First-principles data

When gaseous BEtCl2 (name: dichloro(ethyl)borane) is calculated with G0W0@ωB97X-D3(BJ)//ωB97X-D3(BJ) (remark: not checked against measurements), the binding energy of occupied level 10 counted down from the HOMO, degenerate levels counted once is 21.1 eV, the binding energy of occupied level 11 counted down from the HOMO, degenerate levels counted once is 24.6 eV, the binding energy of occupied level 12 counted down from the HOMO, degenerate levels counted once is 25.4 eV and the binding energy of occupied level 13 counted down from the HOMO, degenerate levels counted once is 26.4 eV.